Crystal; Symmetry; Case; Theory; Remark; ¹⁷⁷Hf Fermi contact hyperfine interaction [MHz]; b(¹⁷⁷Hf) in A∥ = a + 2b [MHz]
monoclinic hafnium dioxide; No. 14; O-O pair (O_i–O_i), charge -1, spin 1/2, about C1 symmetry, nucleus: Hf with 8 O at 2.06 to 2.31 Å, 2.09 Å from the atom with the most spin; HSE06; "this charge is never the stable one; the isotropic part lacks core polarization"; -28.1; -0.62